DFT results

| crystal | space group | case | theory | remark | result |
|---|---|---|---|---|---|
| InLaMgZn₂ | No. 119 | (100) surface, 8.8 Å film | r²SCAN+D4+SOC | - | work function 3.66 eV |
| α-MoTe₂ | - | vanadium-on-molybdenum substitution, 1 in 8 | SCAN+rVV10 | doubtful: it includes the strain energy of another functional's geometry | substitution energy 0.06 eV |
| AlAuCaMg | No. 12 | (001) surface, 7.6 Å film | DFT-PBEsol | - | density of states within about 0.2 eV of the Fermi level 0.553 states/eV per atom |
| AlCTi₃ | No. 63 | neutral missing titanium atom (v(Ti)) (15-fold site), 30-atom cell, from the pure elements | DFT (r2SCAN) | - | defect formation energy 4.45 eV |
| Ge₃Ti₄W | No. 140 | (101) surface, 4.5 Å film | DFT (r2SCAN) | - | surface energy 1.93 J/m2 |
| Ag₂Au₂BiSn | No. 107 | - | SevenNet-0 (machine-learned potential) | - | bulk modulus 70 GPa |
| SrGaAlSe4 | P4/nbm | - | DFT (LDA) | - | mean electron mass 0.32 m_e |
| Pb₄Se₅Sr | No. 71 | - | HSEsol | - | theoretical smallest direct gap 1.331 eV |
| Au₃Bi₂Mg₈ | No. 65 | neutral missing gold atom (v(Au)) (12-fold site), 26-atom cell | DFT (r2SCAN) | - | mean outward shift of the defect site's first shell of neighbours -0.016 Å; largest shift of a host atom 0.125 Å |
| Mo₂S₃Se₅Ta₂ | No. 156 | neutral missing selenium atom (v(Se)) (site 1 of 5), 48-atom cell | TM | - | density of states within about 0.4 eV of the Fermi level 0.422 states/eV per atom |
| Y3GeTe2 | C2/m | (010) surface, 19.0 Å film | DFT (r2SCAN) | - | work function 3.36 eV |
| Co₅Fe₂Ge | No. 55 | (100) surface, 4.9 Å film | MACE-MPA-0 (machine-learned potential) | - | surface energy 2.13 J/m2 |